{"compound": "beta-Si3N4", "system": "nearest-neighbor C(N)–O(N) pair, lowest-energy structure taken separately for each charge", "method": "HSE06 hybrid DFT", "remark": "the pair may not be bound; the supercell may bias an open shell's anisotropy; not checked against measurements", "rate of change of the formation energy with equibiaxial tensile strain in (001), charge +1, Fermi level at the top of the valence band [meV/%]": -48, "rate of change of the formation energy with uniaxial-stress tensile strain along [100], q = +1, Fermi energy at the valence band edge, lowest value over orientations [meV/%]": -30, "formation energy change per unit tensile strain under [100] uniaxial stress, highest value over orientations, q = +1, E_F at the valence band maximum [meV/%]": 6}
{"compound": "α-Al2O3", "system": "Nb(Al) center, lowest-energy structure taken separately for each charge", "method": "r2SCAN meta-GGA", "remark": "the supercell may bias an open shell's anisotropy; not checked against measurements", "rate of change of the formation energy with equibiaxial tensile strain in (001), charge +1, Fermi level at the top of the valence band [meV/%]": -173, "rate of change of the formation energy with uniaxial-stress tensile strain along [100], q = +1, Fermi energy at the valence band edge, lowest value over orientations [meV/%]": -77, "formation energy change per unit tensile strain under [100] uniaxial stress, highest value over orientations, q = +1, E_F at the valence band maximum [meV/%]": -44}
{"compound": "monoclinic HfO2", "space_group": "P21/c", "system": "W on Hf's site, in its lowest form at each charge", "method": "HSE06 hybrid DFT", "remark": "the supercell may bias an open shell's anisotropy; not checked against measurements", "rate of change of the formation energy with equibiaxial tensile strain in (001), charge +1, Fermi level at the top of the valence band [meV/%]": 121, "first derivative of the defect formation energy with respect to tensile strain, [100] uniaxial stress, q = +1, Fermi level pinned at the top of the valence band [meV/%]": 65}
{"compound": "InGaZnO4", "space_group": "P2/m", "system": "interstitial F, with its cations ordered, in its lowest form at each charge", "method": "HSE06 hybrid DFT", "remark": "the same atoms are lower as another defect; the supercell may bias an open shell's anisotropy; not checked against measurements", "rate of change of the formation energy with equibiaxial tensile strain in (001), charge +1, Fermi level at the top of the valence band [meV/%]": -148, "first derivative of the defect formation energy with respect to tensile strain, [100] uniaxial stress, q = +1, Fermi level pinned at the top of the valence band [meV/%]": -52}
{"compound": "baddeleyite (ZrO2)", "system": "nearest-neighbor Cl(O)–O(i) pair, lowest-energy structure taken separately for each charge", "method": "HSE06 hybrid DFT", "remark": "the supercell may bias an open shell's anisotropy; not checked against measurements", "rate of change of the formation energy with equibiaxial tensile strain in (001), charge -2, Fermi level at the top of the valence band [meV/%]": -197, "first derivative of the defect formation energy with respect to tensile strain, [100] uniaxial stress, q = -2, Fermi level pinned at the top of the valence band [meV/%]": -57}